First-principles data

Compound, Space group, Theory, Result
Sr₂CuAtO₆, C2/m, HSE, maximum absolute local magnetic moment on Cu (atomic-sphere integration) 0.77 μ_B
Pd₃Ag₂Ga₈, P2/m, r²SCAN, unscreened free-electron (Drude) plasma energy 5.22 eV; minimum unscreened plasma energy over polarizations 4.50 eV; lowest-energy plasmon 13.67 eV; plasmonic quality factor −ε1/ε2 at 633 nm 0.51; solar absorptance of an opaque sample 29 %; daylight transmittance of a 10 nm film 18 %